Compound; Space group; System; Theory; Remark; Calculated band gap [eV]
Ni3In2Bi; P6/mmm; -; HSE; -; 0.00
C6H10Cl4N4Pd; P-1; -; RS-DDH; -; 4.98
Bi7SbSe12; Pm; on the lattice of Bi7SbS12; rev-vdW-DF2; -; 0.63
ordered Ga2.5Al0.5BN4; P3m1; at 12 GPa; CAM-B3LYP; -; 7.56
IrSiP; Pmn21; +1.5% biaxial strain in the (010) plane; WC; doubtful: the gap is so narrow that the bands may be crossed or inverted; 0.12
MgMoF6; P-31c; -0.8% biaxial strain in the (0001) plane; r²SCAN; -; 0.50
ScB2YN4; Pmm2; -; MS2; -; 0.27
brownmillerite Sr2In2O5; Ima2; -1.6% biaxial strain in the (100) plane; MS-PBEl; -; 1.16